Ce2Pt2Cd in P4/mbm
functional: r2SCAN
average Ce Bader charge: 1.52 e
average Pt Bader charge: -1.40 e
average Cd Bader charge: -0.23 e

monoclinic CsLi3I4 in Pm, #6
functional: r2SCAN+rVV10
E_form: -1.47 eV/atom

Cs2LiScI6 in P-3m1
functional: r2SCAN+rVV10
mh* (ab plane): 0.88 m_e
hole effective mass along [001]: 1.6 m_e

orthorhombic Ag3(NO3)2(N3) in Cmc2_1, #36
functional: r2SCAN
electron effective mass along c: 1.1 m_e
electron effective mass along [010]: 2.7 m_e
effective electron mass in the a direction: 16 m_e

La2AuIn2 in C2/m
functional: r2SCAN
mean La Bader volume: 25.6 Å3
mean Au Bader volume: 30.2 Å3
mean In Bader volume: 30.9 Å3

trigonal TaCo3Ga2 in P-3m1, #164
functional: r2SCAN
saturation magnetic polarisation Js: 0.32 T
Fermi-level spin polarization: 47 %

BaSrPd4In2 in P-6m2
functional: r2SCAN
Vzz(Ba): -14.9 ×10²¹ V/m²
EFG asymmetry parameter η at the Ba site: 0.00
magnitude of e²qQ/h at the Ba site: 85.3 MHz
maximum barium nuclear quadrupole resonance (NQR) frequency: 42.6 MHz
Vzz(Sr): -7.02 ×10²¹ V/m²
EFG asymmetry parameter η at the Sr site: 0.00

rhombohedral CoSc2TiO6 in R3, #146
functional: r2SCAN+U
Néel temperature TN: 3.2 K
MFA critical temperature Tc: 3.9 K
Curie–Weiss θ: -3.1 K
magnon bandwidth: 0.71 meV
maximum spin wave speed c_max: 0.42 km/s
slowest magnon speed: 0.29 km/s

rhombohedral CaCu2Ga in R-3m, #166
functional: r2SCAN
resistivity–mean free path product along the worst axis: 28.0 ×10⁻¹⁶ Ω m²

monoclinic KMg2AlF8 in C2/m, #12
functional: r2SCAN
energy above the ground-state hull: 100 meV atom⁻¹
E_coh per atom: 4.89 eV/atom
mass per unit volume: 2.79 g/cc

monoclinic CuRh2Se4 in C2/m, #12
functional: r2SCAN
absorptive part ε2 of the interband dielectric function averaged from 800 to 2500 nm: 23

Au2PdAl in Cmcm
functional: r2SCAN
L* (CIELAB colour): 82
colour parameter a*: 1
b* (CIELAB color): 7
C*: 7